Calculated properties

formula, case, method, remark, result
AlH2 on W(110), -, rev-vdW-DF2, "this method missed its lab check; some starts fell apart, so it may be short-lived", energy of formation from Al(s) and H2(g) -1.55 eV
baddeleyite-type HfO2, "tungsten incorporated on the hafnium sublattice (W_Hf), charge 0, spin 1, about C1 symmetry, nucleus: Hf with 7 O at 2.04 to 2.25 Å, 3.4 Å from the atom with the most spin", DD-PBE0 on HSE06 geometries, -, Voronoi spin population of the atom 0.004 electrons
H2S adsorption complex on clean Ti(0001), "coverage 0.84 per nm², reacted: split into S (on Ti) and 2 × H (on Ti), 2 S-H bonds opened", RPBE, the same calculation in r2SCAN+rVV10 missed its lab check; the slab's magnetism is unchecked; other products may be lower, "reactive chemisorption energy, gas-phase reference (negative = exothermic) -5.01 eV"
"lone Ti atom on unsupported monolayer 1H-MoS2 with one S vacancy on the upper face, under 6% in-plane biaxial tension", landing site for approach from below, r²SCAN+rVV10, this method missed its lab check, atom height above the monolayer mid-plane -1.38 Å